crystal & symmetry & theory & result \\
\hline
orthorhombic YHfPt intermetallic & Pnma, no. 62 & DFT-r2SCAN & Bader partial charge averaged over Y sites 1.62 e; Bader partial charge averaged over Hf sites 1.40 e; Bader partial charge averaged over Pt sites -3.02 e \\
Sr2Ag16In & R3m & DFT-r2SCAN & Bader partial charge averaged over Sr sites 1.44 e; Bader partial charge averaged over Ag sites -0.20 e; Bader partial charge averaged over In sites 0.33 e \\
orthorhombic MnAuInTe$_{3}$ (manganese gold indium telluride) & Cmcm, no. 63 & r2SCAN+rVV10 & Bader partial charge averaged over Mn sites 0.94 e; Bader partial charge averaged over Au sites -0.38 e; Bader partial charge averaged over In sites 0.77 e; Bader partial charge averaged over Te sites -0.44 e \\
Sn5Sb4As & I4/mmm & r2SCAN+rVV10 & Bader partial charge averaged over Sn sites 0.44 e; Bader partial charge averaged over Sb sites -0.36 e; Bader partial charge averaged over As sites -0.74 e \\
Mg2Ag7Sn2 & C2/m & DFT-r2SCAN & Bader partial charge averaged over Mg sites 1.56 e; Bader partial charge averaged over Ag sites -0.44 e; Bader partial charge averaged over Sn sites -0.01 e \\
tetragonal Ti$_{8}$AgZn$_{3}$ intermetallic & P4/mmm, no. 123 & DFT-r2SCAN & Bader partial charge averaged over Ag sites -1.06 e; Bader partial charge averaged over Zn sites -1.13 e \\
monoclinic La$_{3}$Ir$_{2}$Si$_{4}$ (lanthanum iridium silicide) & C2/m, no. 12 & DFT-r2SCAN & Bader partial charge averaged over La sites 1.57 e; Bader partial charge averaged over Ir sites -2.01 e; Bader partial charge averaged over Si sites -0.17 e \\
Ni3Rh2Ir2 & C2/m & DFT-r2SCAN & Bader partial charge averaged over Ni sites 0.22 e; Bader partial charge averaged over Rh sites -0.07 e; Bader partial charge averaged over Ir sites -0.26 e \\